First-principles data

When a surface Al atom (bonded to 3 N, and to C of the adsorbate; 1.8 Å below the adsorbate-free surface's top heavy atom) beside reacted InMe3 (split into C2H6In (on Al and F) and CH3 (on Al)) on AlN(0001) slab with three F adatoms per four first-layer Al atoms (adsorbate coverage of 1.00 per nm²) is calculated with HSE06 ΔSCF on r²SCAN+rVV10 geometries (remark: its lab check passed, but had no case like this; the slab has an unscreened polarization field; the slab's own field lowers the top's lines by roughly 0.55 eV against the substrate's; other products may be lower), the aluminum 2p3/2 core-electron binding energy shift (ΔCEBE) from the same level in the substrate is 0.40 eV.
We ran HSE06 ΔSCF on r²SCAN+rVV10 geometries on a surface Al atom (bonded to F, H and 4 O; 1.8 Å below the adsorbate-free surface's top heavy atom) beside intact adsorbed SiHMe3 on amorphous Al2O3 with 7.2 F per nm² (coverage 0.90 per nm²) (remark: its lab check passed, but had no case like this; one small patch, and a learned potential made the glass; the surface is metastable, as it has a lower form) and found that its aluminum 2p3/2 core-electron binding energy shift (ΔCEBE) from the same level in the substrate is 0.47 eV.